Calculated properties

Within HSE06, Tl₃ErBr₆ (space group C2) (remark: 4f levels left out) is found to have a computed band gap of 3.75 eV.
Within BEEF-vdW, Li4Mg3O5 (space group R-3m) is found to have a formation enthalpy of -2.30 eV/atom.